Crystal, Space group, Method, Remark, Magnetic moment [μB/atom]
MnRhZn, Imm2, r²SCAN, -, 0.0
LiMg2Tl, Fm-3m, r²SCAN, -, 0.0
La3BN4, Pnma, r2SCANh, -, 0.0
Ni3HF5, Pmn2_1, r2SCAN+U, -, 0.0
CoU2O6, P321, HSE, -, 0.1
AgZnVO4, I-4, r²SCAN, -, 0.0
RuIrO4, I4_1md, r²SCAN, -, 0.0
Cs2MnF4 (cesium tetrafluoromanganate(II)), I4/mmm, r2SCAN+U, -, 0.0
Ba3Cr2O8 (barium chromate(V)), R-3m, r²SCAN, the magnetic order is undecided, 0.2
Ba2OBr2, Ibam, r2SCAN+rVV10, -, 0.0
RbLiO, Pnma, GGA-PBE, -, 0.0
CsSrTeCl, P4/mmm, r2SCAN+rVV10, -, 0.0
ScNbO4 (scandium niobate), Pnc2, r2SCAN+U, -, 0.0
Cs3LaSb2, Ibam, r2SCAN+rVV10, -, 0.0
Cd3GaSb3, P42/ncm, r2SCAN+rVV10, -, 0.0
Eu3PbO, Pm-3m, r2SCAN+rVV10, -, 4.2